{"compound": "W", "space_group": "Im-3m", "system": "La substituting for W, 1 in 32", "method": "HSE", "density of states within about 0.4 eV of the Fermi energy [states/eV per atom]": 0.348}
{"compound": "Y3AuAl3Si2", "space_group": "P-62m, #189", "method": "r²SCAN", "unit-cell parameter a [Å]": 6.950, "c-axis length [Å]": 4.250, "mass density [g cm⁻³]": 5.611, "mean distance to the closest neighbouring atom [Å]": 2.766, "closest atom–atom distance [Å]": 2.695}
{"compound": "Sc2PTe2", "space_group": "R-3m, #166", "system": "2D sheet, 3 ML", "method": "rVV10", "vacuum work function [eV]": 5.58}
{"compound": "SrNiO3", "space_group": "Pnma, #62", "method": "r²SCAN", "volume per atom [Å³ per atom]": 10.9}
{"compound": "Mg2Cd4Se3S2Te", "space_group": "Cm, #8", "method": "MS0", "remark": "doubtful: it includes the strain energy of another functional's geometry", "E_form [eV/atom]": -0.84}
{"compound": "TiNiSi4", "space_group": "C2/m, #12", "system": "neutral Ti-site vacancy, 36-atom supercell, referenced to the pure elements", "method": "HSE", "remark": "doubtful: it includes the strain energy of another functional's geometry", "ΔEf [eV]": 3.03}
{"compound": "Sc2TaNbO8", "space_group": "C2, #5", "system": "N substitutional on O (site 4 of 4), on 1 of 32 sublattice sites", "method": "r²SCAN", "total spin magnetic moment of the cell [μB]": 1, "highest spin moment of any atom [μB]": 0.636}
{"compound": "YTi2Ni9", "space_group": "R-3m", "method": "HISS", "density of states within about 0.4 eV of the Fermi energy [states/eV per atom]": 0.590}
{"compound": "Sc3Fe8Ga", "space_group": "Cm", "system": "Pt substituting for Fe (site 1 of 4), 1 in 24", "method": "r2SCAN+rVV10", "remark": "doubtful: it includes the strain energy of another functional's geometry", "substitution energy [eV]": -1.77}
{"compound": "LaW2Si2C", "space_group": "P4/mmm", "system": "Bi substituting for Si, 1 in 8", "method": "PET-OMat-S (machine-learned potential)", "substitution energy [eV]": 2.33}
{"compound": "LiAgMn2TiSe6", "space_group": "P312, #149", "method": "MS1", "calculated band gap [eV]": 0.00}
{"compound": "Ir2Cu3Al3", "space_group": "P3m1", "method": "GGA-PBEsol", "density of states within about 0.4 eV of the Fermi energy [states/eV per atom]": 0.377}